Q: What does HSE06-D3(BJ)//r2SCAN+rVV10 give for the etch step *AsH2 + *AsH → *As + AsH3(g) (AsH3 forming from AsH2 and a neighbouring AsH; once the site has reacted with 3 HCl) on uncovered In0.5Ga0.5As (110) crystal face (cell area 1.46 nm²) (remark: its k-points omit Γ, so the gap may be too wide; the alloy is an ordered stand-in; the saddle covers only a later part of the step)?
A: The calculated electronic gap of the thin slab model at the TS geometry, counting surface states is 1.99 eV.

Task: estimate the HSE06 result for the Sn_Ga–Zn_Ga complex in zinc-blende GaAs (energetically preferred configuration in each charge state).
Answer: lowest principal elastic dipole moment at charge 0 (positive sign: defect expands the lattice) 4.4 eV, intermediate eigenvalue of the elastic dipole tensor in charge state 0 (positive for lattice expansion) 4.7 eV and highest principal component of the elastic dipole tensor, P_max (charge state 0, positive for expansion of the host) 4.8 eV

Task: estimate the PBEsol ΔSCF on r2SCAN+rVV10 geometries result for an O atom (bonded to C) of intact adsorbed CO2 on F-terminated amorphous Al2O3 (7.2 F nm⁻²) (at a coverage of 0.90/nm²) (remark: not checked against measurements; one small patch, and a learned potential made the glass; the surface is metastable, as it has a lower form; less sure, as electrons probably drifted into a level that the hole pulls down).
Answer: O 1s XPS chemical shift referenced to the O atom bonded to C in the free CO2 molecule 0.81 eV

Task: estimate the HSE06 result for Rh_Si in β-Si3N4 (charge -2, spin 3/2, about Cs symmetry, nucleus: Si with 4 N at 1.64 to 1.76 Å, 3.08 Å from the atom with the most spin, mean of 2 alike).
Answer: N↑ − N↓ in the atom's Voronoi cell 0.014 electrons, s-projected spin magnetization within the atom's PAW sphere 0.001 electrons, p-orbital spin population in the atom's PAW sphere 0.004 electrons and atomic d spin population ρ_d (PAW sphere) 0.005 electrons

Task: estimate the HSE06 on r2SCAN geometries result for the 90 O atoms in non-crystalline Ga-Zn oxide of metal composition Ga:Zn = 1:1 (defect-free, melt-quenched sample 8) (remark: such values missed their lab check; a learned potential made the glass).
Answer: all-site mean magnitude of C_Q (e²qQ/h) for ¹⁷O 4.35 MHz, mean absolute ¹⁷O C_Q of the 53 OM3 sites (M = metal) 5.17 MHz and mean absolute ¹⁷O C_Q of the 35 OM4 sites (M = metal) 3.03 MHz

Task: estimate the rev-vdW-DF2 result for an ordered monolayer of the carboxylic acid C9H18O2 (R-COOH → RCOO* + H*, R = octyl, H* on a surface anion) on clean hexagonal La2O3(0001) slab (2-molecule cell, 3.74 molecules/nm²) (remark: this kind of calculation missed its lab check; such changes were mostly too negative; includes a rearrangement of the surface).
Answer: Φ_coated − Φ_uncoated (step in E_vac at zero band bending) -0.96 eV

Task: estimate the r2SCAN result for Mn on the C site in NbC (Fm-3m, no. 225) (rich limits from the elemental reference phases or the onset of spontaneous vacancy formation, neglecting secondary compound phases) (remark: not checked against measurements).
Answer: solution energy of Mn under Nb-rich conditions, relative to bulk Mn 4.78 eV and solution energy of Mn under C-rich conditions, relative to bulk Mn 4.84 eV

Task: estimate the r2SCAN with a full core hole result for an O atom (neighbours Ga at 1.85 Å (which has 4 O), Zn at 2.01 Å (4 O), In at 2.13 Å (6 O), Zn at 2.28 Å (4 O)) in amorphous oxide with a metal composition of In:Ga:Zn = 1:4:1 (pristine, quenched model 1, 1 eV broadening, energies calibrated against the measured ZnO peak) (remark: not checked against measurements; a learned potential made the glass).
Answer: O K-edge XANES peak height (absolute cross section, peak 1 of 3) 1.10 Mb, O K-edge XAS peak cross-section (peak 2 of 3) 1.00 Mb and oxygen K-edge X-ray absorption cross section at peak 3 of 3 0.57 Mb

Task: estimate the r2SCAN result for a Zn atom (neighbours O at 1.83, 1.86 and 1.95 Å; nearest metal Zn at 2.95 Å; 2.75 Å from the defect) at interstitial H (charge +1; as a hydroxyl; nearest metals Zn at 2.2 Å, Zn at 2.3 Å, Zn at 2.5 Å, Zn at 2.8 Å and Zn at 2.9 Å) in non-crystalline In-Zn oxide of metal composition In:Zn = 1:5 (remark: such values missed their lab check; a learned potential made the glass).
Answer: electric quadrupole interaction constant C_Q(⁶⁷Zn) 58.0 MHz and electric-field-gradient (EFG) asymmetry η 0.38

Q: What does r2SCAN ΔSCF give for Au on Si's site next to Ga on Si's site in diamond cubic Si (Fd-3m) (charge -2, atom: Au with 3 Si at 2.36 Å and 1 Ga at 2.61 Å, part of the defect) (remark: such values missed their lab check, which had only other elements; the reference defect: the ground state's spin is unsure; one k-point can split like atoms by about 0.3 eV; the frozen core may make Au's shifts too large)?
A: The initial-state contribution to the Au 4f core-level shift relative to substitutional Au on the Si site in charge state -1 is -0.77 eV.

Q: What does PBE0-D3(BJ)//ωB97X-D3(BJ) give for the gas-phase ligand exchange GeH2(CH2CH3)2 + Zn(C2H5)2 → GeH(CH2CH3)3 + ZnH(C2H5) (remark: not checked against measurements)?
A: The reaction enthalpy ΔH_r (298 K) is -13.6 kJ mol⁻¹.

Q: What does PBEsol on r2SCAN geometries give for Ca_Ti in Ti2CN (I4_1/amd) (ordered phase of the alloy) (remark: not checked against measurements)?
A: The solution energy of Ca relative to bulk Ca and bulk Ti is 3.69 eV.

Q: What does r2SCAN give for Rh interstitial in a-Hf2Si2O5N2 (net charge +2, mean of per-cell minimum-energy sites) (remark: this method missed its lab check; a learned potential made the glass)?
A: The shortest interatomic distance from Rh is 2.08 Å.

Q: What does r2SCAN give for a Ga atom (bonded to 4 O at 1.82 to 1.86 Å) in non-crystalline In-Ga oxide of metal composition In:Ga = 1:1 (defect-free, melt-quenched sample 8) (remark: such values missed their lab check; a learned potential made the glass)?
A: The gallium-71 quadrupolar coupling C_Q is 16.5 MHz and the electric-field-gradient (EFG) asymmetry η is 0.31.

Task: estimate the LAK ΔSCF on r2SCAN geometries result for a Zn atom (neighbours O at 1.92, 1.93, 2.02 and 2.03 Å; nearest metal Zn at 2.74 Å; 2.27 Å from the defect) at interstitial H (charge +1; as a hydroxyl; nearest metals Zn at 2.3 Å, In at 2.4 Å, In at 2.6 Å, In at 2.7 Å and In at 3.5 Å) in amorphous oxide with a metal composition of In:Ga:Zn = 3:2:1 (remark: not checked against measurements; a learned potential made the glass; without the cell's charged background, about 0.2 eV higher per unit of positive charge).
Answer: zinc 2p core-level binding energy minus its mean value in the film without defects 0.15 eV

Q: What does r2SCAN molecular dynamics give for the S recoil in MoS2 (2H polytype, 3-fold Mo-coordinated, 150-atom supercell at 0 K, r2SCAN+rVV10 lattice constants, recoil along [-1 0.04 0.96 0.42], 4° from the nearest bond direction, impact parameter 0.2 Å to the Mo atom 2.4 Å ahead, single trajectory at a 24.8 eV recoil)?
A: The potential energy relative to the perfect crystal at 444.49 fs is 14.07 eV and the potential energy relative to the perfect crystal at 663.24 fs is 12.16 eV.

Q: What does CCSD(T)//ωB97X-D3(BJ) give for the gas-phase ion-pair formation e⁻ + VCp(OH) → V(OH)⁺ + Cp⁻ + e⁻ (remark: not checked against measurements)?
A: The 0 K thermochemical limit for the reaction is 9.88 eV.

Q: What does LC-ωPBE-D3(BJ)/SMD//B3LYP-D4 give for Si–Si scission by aqueous HF/CH3COOH in SiH(SiH3)2-SiH3 (Si cluster model) (with 3 extra water molecules treated explicitly, 1 mol L⁻¹ preassembled etchant, via an associative pathway) (remark: this method missed its lab check)?
A: The reactant-complex free energy at 25 °C, referenced to the free reactants is 19.3 kJ mol⁻¹.

Task: estimate the HISS result for C_i close to the Si(001)–Si4O5N2 boundary (0.7 Å into the Si from interface 2, bonded to 1 H + 3 Si at charge +2, bonded to 3 Si at charge -2, Fermi level at the VBM of Si, against graphite) (remark: one site in one model; the defect moves or rebonds away from this site; not checked against measurements).
Answer: formation energy for a defect charge of +2 1.50 eV and formation energy for a defect charge of +1 1.81 eV

Q: What does r2SCAN ΔSCF on HSE06 geometries give for an Al atom (bonded to 4 O at 1.74 to 1.84 Å; 2.1 Å from the defect's centre; 5.0 Å into the amorphous Al2O3 from the interface) at an O vacancy (charge 0; 5.2 Å into the amorphous Al2O3 from the interface) in a stack of Al2O3 on In3GaZn2O8 (both amorphous) (remark: atoms' shifts narrowly missed their lab check; one small model of the interface; the frozen core made Al's shifts 12% off in test molecules)?
A: The Al 2p core-level shift relative to the same atom in the defect-free structure is -0.21 eV.

Q: What does HSE06 on r2SCAN geometries give for an O atom (neighbours Zn at 2.15 Å (which has 4 O), In at 2.15 Å (6 O), In at 2.17 Å (5 O), In at 2.31 Å (3 O), Zn at 2.39 Å (5 O); 4.4 Å from the defect) at an O vacancy holding one H (charge 0; as H on metal; the missing O was bonded to 1 In, 1 Ga and 1 Zn; nearest metals Ga at 2.0 Å, In at 2.1 Å, Zn at 2.5 Å, Zn at 3.3 Å and Zn at 3.7 Å) in amorphous oxide with a metal composition of In:Ga:Zn = 5:1:6 (remark: a learned potential made the glass; it may ionize in a larger cell; this form is never the stable one in HSE06)?
A: The s-projected atomic spin population (PAW sphere) is 0.006 electrons and the p-orbital spin population in the atom's PAW sphere is 0.058 electrons.

Task: estimate the DD-PBE0 on r2SCAN geometries result for an extra W atom in organosilicate glass (SiCOH) with one methyl group to three Si (charge +2, Fermi level at mid-gap, mean over cells' lowest sites) (remark: not checked against measurements; the glass is a bond-switching model).
Answer: solution energy referenced to the isolated W atom -1.12 eV

Task: estimate the HSE06 result for Ge on Zr's site next to Ge on Zr's site in monoclinic ZrO2 (P21/c) (charge +1, spin 1/2, about Ci symmetry, nucleus: Ge with 5 O at 1.82 to 1.96 Å, part of the defect, 1.85 Å from the atom with the most spin, mean of 2 alike) (remark: the sign means little, as η is near 1).
Answer: ⁷³Ge quadrupolar coupling constant 23.8 MHz and EFG asymmetry (V_xx − V_yy)/V_zz 0.98

Task: estimate the ωB97X-D3(BJ) result for gaseous AlMe2(hmds) (name: (bis(trimethylsilyl)amido)dimethylaluminium).
Answer: central atom–ligand distance d(Al–C) 1.952 Å, r(Al-N) 1.803 Å, C–Al–C valence angle 121 ° and C–Al–N valence angle 120 °

Task: estimate the LAK on r2SCAN geometries result for an O atom (neighbours In at 2.11 Å (which has 5 O), In at 2.14 Å (5 O), In at 2.20 Å (5 O); 3.22 Å from the defect) at an O vacancy (charge +2; the missing O was bonded to 3 In; nearest metals In at 2.3 Å, In at 2.5 Å, In at 3.0 Å, In at 3.6 Å and In at 3.7 Å) in non-crystalline In-Zn oxide of metal composition In:Zn = 5:1 (remark: such values missed their lab check; a learned potential made the glass; includes a lasting rearrangement of the glass; the sign means little, as η is near 1).
Answer: ¹⁷O quadrupole coupling constant (C_Q) 3.82 MHz and electric-field-gradient (EFG) asymmetry η 0.95

Q: What does G0W0@ωB97X-D3(BJ)//ωB97X-D3(BJ) give for gaseous MoCl4Br (name: bromotetrachloromolybdenum) (remark: not checked against measurements)?
A: The IE of occupied level 1, numbered from the top with degenerate levels merged is 9.5 eV, the IE of occupied level 2, numbered from the top with degenerate levels merged is 10.4 eV, the IE of occupied level 3, numbered from the top with degenerate levels merged is 10.7 eV, the IE of occupied level 4, numbered from the top with degenerate levels merged is 11.2 eV, the IE of occupied level 5, numbered from the top with degenerate levels merged is 11.2 eV and the IE of occupied level 6, numbered from the top with degenerate levels merged is 11.3 eV.

Q: What does transition-state theory with Eckart tunneling on ωB97M-V//ωB97X-D3(BJ) give for the gas-phase protolysis NiCp2 + PH3 → Ni(PH2)Cp + CpH (remark: this method missed its lab check on rates)?
A: The log10 rate constant (cm3 molecule-1 s-1, 100 °C, high-P limit) is -31.8, the log10 rate constant (cm3 molecule-1 s-1, 200 °C, high-P limit) is -27.8, the log10 rate constant (cm3 molecule-1 s-1, 300 °C, high-P limit) is -25.1 and the log10 rate constant (cm3 molecule-1 s-1, 400 °C, high-P limit) is -23.2.

Task: estimate the HSE06 on r2SCAN geometries result for an In atom (bonded to 6 O; 3.58 Å from the defect) at interstitial H (charge +1; as a hydroxyl; nearest metals Ga at 2.3 Å, In at 2.7 Å, In at 2.7 Å, In at 2.9 Å and In at 2.9 Å) in amorphous oxide with a metal composition of In:Ga:Zn = 3:1:2 (remark: such values missed their lab check, which had only other elements; a learned potential made the glass; includes a lasting rearrangement of the glass).
Answer: C_Q(¹¹⁵In) -121 MHz

Task: estimate the r2SCAN+rVV10 result for polar orthorhombic Hf0.5Zr0.5O2 (space group 29) with cation-site Sr at 3.12% and compensating O vacancies on 1.56% of the O sublattice ((111)-oriented film at +1% epitaxial strain, biaxial, one Zr16Hf15SrO63 special quasirandom structure, uniform switching through the Pbcm phase, oxygen ions passing through the cation planes) (remark: not checked against measurements).
Answer: polarization reversal barrier 151.5 meV per formula unit, energy difference between the reversed and initial states at fixed dopant positions 0.8 meV per formula unit, switched charge density along c divided by two (P_s) 66.7 μC/cm2 and out-of-plane component of the spontaneous polarization (P_s) 38.4 μC/cm2

Task: estimate the DD-r2SCAN result for Al_Zr in ZrHfO4 (Pc) (total magnetization (μB): 1 for q = 0, 0 for q = -1) (remark: the same atoms are lower as another defect).
Answer: mass-weighted structural difference ΔQ = (Σ m_i ΔR_i²)^½ between charge states 0 and -1 3.30 amu^½ Å and maximum ionic displacement between the 0 and -1 charge states 0.21 Å

Q: What does r2SCAN give for an O atom (bonded to 1 In and 2 Ga; 3.35 Å from the defect) at an O vacancy holding one H (charge -1; as H on metal; the missing O was bonded to 1 Ga and 2 Zn; nearest metals Zn at 1.6 Å, Ga at 1.7 Å, Zn at 2.1 Å, Zn at 3.2 Å and Ga at 3.3 Å) in amorphous In-Ga-Zn oxide (In:Ga:Zn = 1:1:2) (remark: not checked against measurements; a learned potential made the glass; it may ionize in a larger cell; metals trap two of the electrons, and in HSE06 such forms are almost never as stable as charge +1; without the cell's charged background, about 0.2 eV higher per unit of positive charge; with the core hole its sign may differ)?
A: The initial-state ΔBE(O 1s) vs. the O mean in the defect-free film is 0.20 eV and the O 1s binding energy shift in the initial-state approximation, relative to the same atom without the defect is -0.32 eV.

Q: What does ωB97X-D3(BJ) give for gaseous Se(NHMe)(NEtMe)⁻ (doublet, in loosely held pieces, anion of: (ethylmethylamido)(methylamido)selenium) (remark: the ion is at best metastable)?
A: The Hirshfeld charge on Se is -0.45 e and the Hirshfeld atomic spin population of selenium is 0.00.